Computed values

According to r2SCAN+rVV10, the band of the O-H stretch of OH bonded to Hf (the 2nd highest in wavenumber of 3 such; one mode per cell) at the reacting site before the step Hf-O-H* + ZrCl4 → Hf-O-ZrCl3* + HCl (earlier: HfCl4 binds at O-H and loses Cl as HCl, then H2O replaces the grafted group's Cl with OH, releasing HCl (three times)) on alpha-cristobalite SiO2 (101) surface carrying 4.9 × 10¹⁴ single silanols/cm² (1.6 nm² cell) has a ⟨d⟩ of the stretching bonds of 0.959 angstrom and a longitudinal interatomic force constant (Cartesian IFC) of the bond of 51.2 eV/Å².
According to rev-vdW-DF2, the band of the antisymmetric C-H stretch of CH2 bonded to C and Si (mixed with the antisymmetric C-H stretch of CH2 bonded to two C; one mode per cell) at the reacting site after the step Si-H* + Si(nPr)(OMe)3 → Si-Si(nPr)(OMe)2* + MeOH on (2×1)-reconstructed Si(100) surface with each dimer atom capped by a single H (1.2 nm² cell) (remark: the product may have lower forms) has a ⟨d⟩ of the stretching bonds of 1.107 angstrom.